DFT results

crystal	symmetry	theory	result
Ba2Ca2SbBiS	I4mm	SevenNet-0 (machine-learned potential)	stiffness matrix element C44 8.59 GPa; Poisson's ratio (Hill) 0.299; aggregate compressional wave velocity V_P 3.195 km s⁻¹; S-wave velocity of the polycrystalline material 1.712 km s⁻¹; Θ_D (elastic) 171.7 K
ZrMn6AlSn5	P-6m2	PET-OMat-S (machine-learned potential)	stiffness matrix element C44 57.44 GPa; Poisson's ratio (Hill) 0.193; aggregate compressional wave velocity V_P 4.831 km s⁻¹; S-wave velocity of the polycrystalline material 2.980 km s⁻¹; Θ_D (elastic) 381.2 K
Mn2Fe5Co	P3m1	MEAM (force field)	stiffness matrix element C44 38.46 GPa; Poisson's ratio (Hill) 0.373; aggregate compressional wave velocity V_P 5.425 km s⁻¹; S-wave velocity of the polycrystalline material 2.438 km s⁻¹; Θ_D (elastic) 359.7 K
Ir2CoZn	R3m	MACE-MPA-0 (machine-learned potential)	stiffness matrix element C44 81.41 GPa; Poisson's ratio (Hill) 0.316; aggregate compressional wave velocity V_P 5.027 km s⁻¹; S-wave velocity of the polycrystalline material 2.607 km s⁻¹; Θ_D (elastic) 363.3 K
CoPdNi2	P4/mmm	PET-OMat-S (machine-learned potential)	stiffness matrix element C44 109.3 GPa; Poisson's ratio (Hill) 0.308; aggregate compressional wave velocity V_P 5.533 km s⁻¹; S-wave velocity of the polycrystalline material 2.913 km s⁻¹; Θ_D (elastic) 423.6 K
ordered Cd0.8Hg0.2Se	I-4m2	Stillinger-Weber (force field)	stiffness matrix element C44 32.61 GPa; Poisson's ratio (Hill) 0.273; aggregate compressional wave velocity V_P 3.817 km s⁻¹; S-wave velocity of the polycrystalline material 2.132 km s⁻¹; Θ_D (elastic) 233.4 K
TiCo2Pt	P4/mmm	HSE06	stiffness matrix element C44 192.0 GPa; Poisson's ratio (Hill) 0.243
NiCuSn6	R-3	SevenNet-0 (machine-learned potential)	stiffness matrix element C44 3.39 GPa; Poisson's ratio (Hill) 0.469; aggregate compressional wave velocity V_P 2.928 km s⁻¹; S-wave velocity of the polycrystalline material 0.705 km s⁻¹; Θ_D (elastic) 83.64 K